DFT results

DFT (r2SCAN) run on L12 TiAl3 in Pm-3m, at 300 K finished: median phonon mean free path for heat conduction = 25 nm, median v_g of heat-carrying phonons = 3.1 km/s, median relaxation time τ of the heat carriers = 8.2 ps
DFT (r2SCAN) run on ErAl3(BO3)4 in No. 155, at T = 300 K finished: median phonon mean free path for heat conduction = 19 nm, median v_g of heat-carrying phonons = 3.2 km/s, median relaxation time τ of the heat carriers = 5.5 ps
r2SCAN+U run on spinel MgCo2O4, at T = 600 K finished: median phonon mean free path for heat conduction = 63 nm, median v_g of heat-carrying phonons = 4.5 km/s, median relaxation time τ of the heat carriers = 14 ps
DFT (r2SCAN) run on Ca2GaSbO6 in No. 14, at T = 300 K finished: median phonon mean free path for heat conduction = 31 nm, median v_g of heat-carrying phonons = 3.8 km/s, median relaxation time τ of the heat carriers = 7.7 ps
DFT (r2SCAN) run on Ca2V2O7 in No. 12, at T = 300 K finished: median phonon mean free path for heat conduction = 13 nm, median v_g of heat-carrying phonons = 2.9 km/s, median relaxation time τ of the heat carriers = 4.2 ps
DFT (r2SCAN) run on HgZnS2 in No. 26, at T = 300 K finished: median phonon mean free path for heat conduction = 11 nm, median v_g of heat-carrying phonons = 1.7 km/s, median relaxation time τ of the heat carriers = 7.4 ps
DFT (r2SCAN) run on SrB2O4 in No. 14, at T = 300 K finished: median phonon mean free path for heat conduction = 33 nm, median v_g of heat-carrying phonons = 3.2 km/s, median relaxation time τ of the heat carriers = 11 ps
DFT (r2SCAN) run on HoIrGe2 in No. 71, at T = 300 K finished: median phonon mean free path for heat conduction = 57 nm, median v_g of heat-carrying phonons = 2.0 km/s, median relaxation time τ of the heat carriers = 25 ps
DFT (r2SCAN) run on CeS2 in No. 62, at T = 600 K finished: median phonon mean free path for heat conduction = 10 nm, median v_g of heat-carrying phonons = 2.5 km/s, median relaxation time τ of the heat carriers = 4.1 ps
r2SCAN+rVV10 run on BaSr2As4 in Fdd2, at 600 K finished: median phonon mean free path for heat conduction = 13 nm, median v_g of heat-carrying phonons = 2.0 km/s, median relaxation time τ of the heat carriers = 6.4 ps
DFT (r2SCAN) run on B2CS in No. 122, at T = 600 K finished: median phonon mean free path for heat conduction = 40 nm, median v_g of heat-carrying phonons = 6.9 km/s, median relaxation time τ of the heat carriers = 5.7 ps
DFT (r2SCAN) run on LaMg2H7 in No. 92, at T = 300 K finished: median phonon mean free path for heat conduction = 51 nm, median v_g of heat-carrying phonons = 3.2 km/s, median relaxation time τ of the heat carriers = 15 ps